Computed values

Formula, System, Theory, Remark, Result
N on O's site with added H near the interface of amorphous Al2O3 on amorphous In3GaZn2O8, 2.4 Å into the amorphous In3GaZn2O8 from interface 1, DFT-r2SCAN, one site in one model; a metastable level in HSE06; the glass itself may hold the carrier; the passivant doesn't stay bonded at the defect; includes a wider rearrangement of the stack; the same calculation in HSE06 missed its lab check, transition level above valence band of amorphous In3GaZn2O8 (+2/+1) 0.77 eV
Zn on Hf's site near the interface of amorphous HfO2 on amorphous In3GaZn2O8, "2.5 Å into the amorphous HfO2 from interface 2, at a site bonded to 7 O", TASK, one site in one model; a metastable level in HSE06; the same calculation in HSE06 missed its lab check, transition level above valence band of amorphous In3GaZn2O8 (-1/-2) 0.21 eV